DFT results

With transition-state theory on rev-vdW-DF2 on r2SCAN+rVV10 geometries, we obtain for one H2 molecule in amorphous SiOCN with 11 at.% H (Si40O40N18C10H14 model) (remark: not checked against measurements; the glass is a bond-switching model; uncertain by an order of magnitude or more; a real film may be far more permeable; in some cells the top is approximate, as no saddle converged, or one of the path's saddles is unconfirmed, so the barrier may be too low) a 5-cell median of log₁₀ permeability at 25 °C in the dilute limit, with permeability in mol·m/(m²·s·Pa) of -19.9, a 5-cell median of log₁₀ permeability at 200 °C in the dilute limit, with permeability in mol·m/(m²·s·Pa) of -17.5 and a 5-cell median of log₁₀ permeability at 400 °C in the dilute limit, with permeability in mol·m/(m²·s·Pa) of -16.3.
Calculations on one H2 molecule in densified vitreous SiO2 (at one cell's bottleneck, in a ring of 8 Si and 8 O atoms, centred 1.92 Å from the nearest atom of the undisturbed glass, closest contact H to O 2.18 Å) with transition-state theory on r2SCAN+rVV10 (remark: not checked against measurements; the glass is a bond-switching model; uncertain by an order of magnitude or more; a real film may be far more permeable) yield a log₁₀[P/(mol m⁻¹ s⁻¹ Pa⁻¹)] (that cell, dilute gas, 25 °C) of -25.7, a log₁₀[P/(mol m⁻¹ s⁻¹ Pa⁻¹)] (that cell, dilute gas, 200 °C) of -21.0, a log₁₀[P/(mol m⁻¹ s⁻¹ Pa⁻¹)] (that cell, dilute gas, 400 °C) of -18.7 and a log₁₀[P/(mol m⁻¹ s⁻¹ Pa⁻¹)] (that cell, dilute gas, 900 °C) of -16.2.
Calculations on one HCl molecule in amorphous SiO2 with one OH group to six Si (modelled as Si36O75H6) (at one cell's bottleneck, in a ring of 10 Si and 10 O atoms, centred 2.24 Å from the nearest atom of the undisturbed glass, closest contact H to O 2.12 Å) with transition-state theory on r2SCAN+rVV10 (remark: not checked against measurements; the glass is a bond-switching model; uncertain by an order of magnitude or more; a real film may be far more permeable) yield a log₁₀[P/(mol m⁻¹ s⁻¹ Pa⁻¹)] (that cell, dilute gas, 200 °C) of -20.6 and a log₁₀[P/(mol m⁻¹ s⁻¹ Pa⁻¹)] (that cell, dilute gas, 400 °C) of -18.9.
With transition-state theory on r2SCAN+rVV10, we obtain for one NH3 molecule in organosilicate glass (SiCOH) with one methyl group to three Si (modelled as Si30C10O55H30) (at one cell's bottleneck, in a ring of 13 Si and 13 O atoms, centred 1.11 Å from the nearest atom of the undisturbed glass, closest contact H to H 2.08 Å) (remark: not checked against measurements; the glass is a bond-switching model; a lower path may be missing; the top is approximate, as no saddle converged; uncertain by an order of magnitude or more; a real film may be far more permeable) a log₁₀[P/(mol m⁻¹ s⁻¹ Pa⁻¹)] (that cell, dilute gas, 200 °C) of -17.9 and a log₁₀[P/(mol m⁻¹ s⁻¹ Pa⁻¹)] (that cell, dilute gas, 400 °C) of -16.9.
With transition-state theory on r2SCAN+rVV10, we obtain for one H2O molecule in a-TiO2 (at one cell's bottleneck, in a ring of 5 Ti and 5 O atoms, centred 1.4 Å from the nearest atom of the undisturbed glass, closest contact H to O 1.41 Å) (remark: not checked against measurements; a learned potential made the glass; bonds of the glass change; for the intact gas, which may also react with the glass; uncertain by an order of magnitude or more; a real film may be far more permeable) a log₁₀[P/(mol m⁻¹ s⁻¹ Pa⁻¹)] (that cell, dilute gas, 200 °C) of -25.2 and a log₁₀[P/(mol m⁻¹ s⁻¹ Pa⁻¹)] (that cell, dilute gas, 400 °C) of -22.5.
Calculations on one CO molecule in non-crystalline silicon oxycarbide containing 9 atom % C but no H (simulation cell Si42C10O64) (at one cell's bottleneck, in a ring of 9 Si and 9 O atoms, centred 2.43 Å from the nearest atom of the undisturbed glass, closest contact C to O 2.55 Å) with transition-state theory on r2SCAN+rVV10 (remark: not checked against measurements; the glass is a bond-switching model; for the intact gas, which may also react with the glass; uncertain by an order of magnitude or more; a real film may be far more permeable) yield a log₁₀[P/(mol m⁻¹ s⁻¹ Pa⁻¹)] (that cell, dilute gas, 25 °C) of -19.6, a log₁₀[P/(mol m⁻¹ s⁻¹ Pa⁻¹)] (that cell, dilute gas, 200 °C) of -18.0, a log₁₀[P/(mol m⁻¹ s⁻¹ Pa⁻¹)] (that cell, dilute gas, 400 °C) of -17.2 and a log₁₀[P/(mol m⁻¹ s⁻¹ Pa⁻¹)] (that cell, dilute gas, 900 °C) of -16.2.
Calculations on one HCl molecule in P2O5-SiO2 glass with an atomic ratio Si:P of 8:1 (model composition Si32P4O74) with transition-state theory on rev-vdW-DF2 on r2SCAN+rVV10 geometries (remark: not checked against measurements; the glass is a bond-switching model; may hold only below about 10^5 Pa; for the intact gas, which may also react with the glass; uncertain by an order of magnitude or more; a real film may be far more permeable; in some cells a lower path may be missing) yield a 5-cell median of log₁₀ permeability at 25 °C in the dilute limit, with permeability in mol·m/(m²·s·Pa) of -36.4.
With transition-state theory on r2SCAN+rVV10, we obtain for one He atom in amorphous hydrogenated silicon carbide (a-SiC:H) containing 42 at.% hydrogen (Si40C44H60 model) (at one cell's bottleneck, in a ring of 9 Si and 9 C atoms, centred 1.66 Å from the nearest atom of the undisturbed glass, closest contact He to H 1.94 Å) (remark: not checked against measurements; the glass is a bond-switching model; uncertain by an order of magnitude or more; a real film may be far more permeable) a log₁₀[P/(mol m⁻¹ s⁻¹ Pa⁻¹)] (that cell, dilute gas, 25 °C) of -23.6, a log₁₀[P/(mol m⁻¹ s⁻¹ Pa⁻¹)] (that cell, dilute gas, 200 °C) of -19.8 and a log₁₀[P/(mol m⁻¹ s⁻¹ Pa⁻¹)] (that cell, dilute gas, 400 °C) of -17.8.
With transition-state theory on PBE0-D3(BJ) on r2SCAN+rVV10 geometries, we obtain for one He atom in organosilicate glass (SiCOH) with two methyl groups to three Si (modelled as Si27C18O45H54) (remark: not checked against measurements; the glass is a bond-switching model; uncertain by an order of magnitude or more; a real film may be far more permeable; in some cells the gas only turns or shifts at the saddle, or a lower path may be missing, or what the saddle joins is unconfirmed, or the barrier is only a lower bound for its path) a 5-cell median of log₁₀ permeability at 25 °C in the dilute limit, with permeability in mol·m/(m²·s·Pa) of -13.9, a 5-cell median of log₁₀ permeability at 200 °C in the dilute limit, with permeability in mol·m/(m²·s·Pa) of -13.4 and a 5-cell median of log₁₀ permeability at 400 °C in the dilute limit, with permeability in mol·m/(m²·s·Pa) of -13.1.
With transition-state theory on r2SCAN+rVV10, we obtain for one CO2 molecule in B/P co-doped amorphous silica (3 B and 2 P per 14 Si, Si28B6P4O75 supercell) (at one cell's bottleneck, in a ring of 4 Si, 1 B, 2 P and 7 O atoms, centred 1.7 Å from the nearest atom of the undisturbed glass, closest contact C to O 2.40 Å) (remark: not checked against measurements; the glass is a bond-switching model; may hold only below about 10^4 Pa; uncertain by an order of magnitude or more; a real film may be far more permeable) a log₁₀[P/(mol m⁻¹ s⁻¹ Pa⁻¹)] (that cell, dilute gas, 25 °C) of -39.7.
With transition-state theory on r2SCAN+rVV10, we obtain for one H2O molecule in organosilicate glass (SiCOH) with one methyl group to each Si (modelled as Si22C22O33H66) (at one cell's bottleneck, centred 1.9 Å from the nearest atom of the undisturbed glass, closest contact H to H 1.97 Å) (remark: not checked against measurements; the glass is a bond-switching model; may hold only below about 10^4 Pa; a lower path may be missing; uncertain by an order of magnitude or more; a real film may be far more permeable) a log₁₀[P/(mol m⁻¹ s⁻¹ Pa⁻¹)] (that cell, dilute gas, 25 °C) of -11.6.
Calculations on one HCl molecule in organosilicate glass (SiCOH) with 25% of the bridging O atoms replaced by CH2 (Si32C16O48H32 supercell) with transition-state theory on r2SCAN+rVV10 (remark: not checked against measurements; the glass is a bond-switching model; may hold only below about 10^4 Pa; uncertain by an order of magnitude or more; a real film may be far more permeable; in some cells the top is approximate, as no saddle converged, or what the saddle joins is unconfirmed, or the barrier is only a lower bound for its path, or a lower path may be missing) yield a 5-cell median of log₁₀ permeability at 25 °C in the dilute limit, with permeability in mol·m/(m²·s·Pa) of -26.5.